We ran r2SCAN, harmonic on SrTeO4 (Pbcn) and found that its lowest zone-centre optical mode frequency calculated with r2SCAN (negative if imaginary) is 45 1/cm, its highest Γ-point phonon frequency without LO-TO splitting (r2SCAN) is 789 1/cm, its minimum r2SCAN phonon frequency at cell-doubling zone-boundary points (negative if imaginary) is 23 1/cm, its wavenumber of the largest imaginary mode at the r²SCAN level (written as negative, 0 if absent) is 0 1/cm, its highest phonon frequency calculated with r2SCAN is 792 1/cm and its ⟨ωph⟩ (r2SCAN) is 362 1/cm.
When Ca2CoTaO6 (P21/m, no. 11) is calculated with harmonic phonons (r2SCAN, with PBEsol+U's Born charges), the lowest zone-centre optical mode frequency calculated with r2SCAN (negative if imaginary) is -124 1/cm, the highest Γ-point phonon frequency without LO-TO splitting (r2SCAN) is 881 1/cm, the minimum r2SCAN phonon frequency at cell-doubling zone-boundary points (negative if imaginary) is -122 1/cm, the wavenumber of the largest imaginary mode at the r²SCAN level (written as negative, 0 if absent) is -124 1/cm and the highest phonon frequency calculated with r2SCAN is 881 1/cm.
We ran r2SCAN+rVV10, harmonic on AlGe2Bi (I-42d, no. 122) and found that its lowest zone-centre optical mode frequency calculated with r2SCAN (negative if imaginary) is 48 1/cm, its highest Γ-point phonon frequency without LO-TO splitting (r2SCAN) is 367 1/cm, its minimum r2SCAN phonon frequency at cell-doubling zone-boundary points (negative if imaginary) is 37 1/cm, its wavenumber of the largest imaginary mode at the r²SCAN level (written as negative, 0 if absent) is 0 1/cm, its highest phonon frequency calculated with r2SCAN is 367 1/cm and its ⟨ωph⟩ (r2SCAN) is 173 1/cm.
We ran r2SCAN, harmonic on pseudobrookite Ga2TiO5 and found that its lowest zone-centre optical mode frequency calculated with r2SCAN (negative if imaginary) is 85 1/cm, its highest Γ-point phonon frequency without LO-TO splitting (r2SCAN) is 841 1/cm, its minimum r2SCAN phonon frequency at cell-doubling zone-boundary points (negative if imaginary) is -22 1/cm, its wavenumber of the largest imaginary mode at the r²SCAN level (written as negative, 0 if absent) is -22 1/cm and its highest phonon frequency calculated with r2SCAN is 871 1/cm.